HISS predicts that a Si dangling bond (backed by three C) with B in place of the Si near the interface of SiO2 on the polar faces of 4H-SiC (model 3) (0.7 Å into the 4H-SiC from interface 1, the Si face, (0001), of 4H-SiC against SiO2) (remark: one site in one model; the same calculation in HSE06 missed its lab check) has an E(0/-1) − EV in terms of the 4H-SiC valence band edge of 3.60 eV.